## hafnium titanium zirconium oxide HfTiZr2O8 (space group I-42m, tetragonal), biaxially strained by -1.5% in the (110) plane
PBE results
lowest optical phonon at the zone centre (negative if imaginary): 79.82 cm⁻¹
mean electronic relative permittivity: 5.617
long-wavelength refractive index (mean over directions): 2.370

## Cu-Zn-Sn compound CuZn3Sn2 (space group Pmm2, orthorhombic)
LDA results
lowest optical phonon at the zone centre (negative if imaginary): 39.90 cm⁻¹

## W2Mo2S3Se5 (space group P3m1, trigonal), at a pressure of 8 GPa
PBE+D3(BJ) results
lowest optical phonon at the zone centre (negative if imaginary): 30.81 cm⁻¹
mean electronic relative permittivity: 15.02

## Cd3S2Se (space group P3m1, trigonal)
Stillinger-Weber (force field) results
lowest optical phonon at the zone centre (negative if imaginary): 70.35 cm⁻¹

## In2GaAs3 (space group P3m1), +3% biaxial strain in the (0001) plane
PBEsol results
lowest optical phonon at the zone centre (negative if imaginary): 39.01 cm⁻¹

## 2H-WSe2 (space group P6_3/mmc, hexagonal), at a pressure of 4 GPa
GFN1-xTB (tight binding) results
lowest optical phonon at the zone centre (negative if imaginary): 34.42 cm⁻¹

## Nb2CN (space group P-3m1, trigonal), biaxially strained by +2% in the (0001) plane
PBEsol results
lowest optical phonon at the zone centre (negative if imaginary): 164.7 cm⁻¹

## Ga2AlP3 (space group P3m1), +1% biaxial strain in the (0001) plane
CHGNet 0.3.0 (machine-learned potential) results
lowest optical phonon at the zone centre (negative if imaginary): 44.05 cm⁻¹

## pyrite-type RuS2
rev-vdW-DF2 results
lowest optical phonon at the zone centre (negative if imaginary): 173.9 cm⁻¹

## Al2AsSb (space group P-4m2, tetragonal)
revPBE results
lowest optical phonon at the zone centre (negative if imaginary): 81.00 cm⁻¹

## AlB2-type HfB2, uniaxial [0001] strain of -1.5%
PET-OMat-S (machine-learned potential) results
lowest optical phonon at the zone centre (negative if imaginary): 448.0 cm⁻¹

## ScMnCo (space group Imma)
PET-OMat-S (machine-learned potential) results
remark: not the ground state
lowest optical phonon at the zone centre (negative if imaginary): 130.3 cm⁻¹

## Zr2PtAg (space group P4/mmm)
EAM (force field) results
remark: doubtful: it relaxed to a cell whose proportions differ from the given one's by over 8%
lowest optical phonon at the zone centre (negative if imaginary): 91.16 cm⁻¹

## Fe-Co-Au compound Fe2CoAu (space group P4/mmm, tetragonal)
PBE results
lowest optical phonon at the zone centre (negative if imaginary): 120.1 cm⁻¹

## zinc chloride ZnCl2, 2D slab, in-plane εxx = εyy = -2%
PET-MAD-S 1.6 (machine-learned potential) results
lowest optical phonon at the zone centre (negative if imaginary): 122.7 cm⁻¹

## Li-Cu-Bi compound Li2CuBi (space group Fm-3m, cubic)
RPBE results
lowest optical phonon at the zone centre (negative if imaginary): 33.30 cm⁻¹